DFT results

When N diffusion into the stepped Rh(211) surface (the most weakly bound atom of an adsorbed layer of 5.6 N atoms/nm² (4 per cell), with the others left on the surface, from its most stable site up to 2.15 Å deep to that 2.15 to 4.3 Å deep) is calculated with rev-vdW-DF2 (remark: not checked against measurements; not the effective barrier, as the route passes a lower minimum that would trap the atom), the transition-state energy relative to the initial state, excluding zero-point energy is 1.97 eV.
When inward hopping of H at the Mo (110) facet (the most weakly bound atom of an adsorbed layer of 10.7 H atoms/nm² (6 per cell), with the others left on the surface, from its most stable site up to 2.15 Å deep to that 2.15 to 4.3 Å deep) is calculated with RPBE on rescaled rev-vdW-DF2 geometries (remark: not checked against measurements; not the effective barrier, as the route passes a lower minimum that would trap the atom), the transition-state energy relative to the initial state, excluding zero-point energy is 0.49 eV.
When outward hopping of H at the Si termination of TaSi2(10-12) (1.0 H atoms/nm², from its most stable site 2.15 to 4.3 Å deep to that up to 2.15 Å deep) is calculated with RPBE on rescaled rev-vdW-DF2 geometries (remark: not checked against measurements; not the effective barrier, as the route passes a lower minimum that would trap the atom), the transition-state energy relative to the initial state, excluding zero-point energy is 0.38 eV.
We ran rev-vdW-DF2 on outward hopping of F at the Si termination of ZrSi2(021) (axes c < a < b, the most weakly bound atom of an adsorbed layer of 4.9 F atoms/nm² (3 per cell), with the others left on the surface, from its most stable site up to 2.58 Å deep to that on the surface) (remark: not checked against measurements; metastable, as a structure with another adatom moved lies lower; the saddle leads to a state with another adatom moved; not the effective barrier, as the route passes a lower minimum that would trap the atom) and found that its transition-state energy relative to the initial state, excluding zero-point energy is 0.77 eV.